Calculated properties

Task: estimate the optB88-vdW//rev-vdW-DF2 result for NH3_ads + O_ads → NH2_ads + OH_ads on mixed Al/Cu-terminated θ-CuAl2(101) (remark: not checked against measurements).
Answer: energy of reaction with all species adsorbed separately 0.46 eV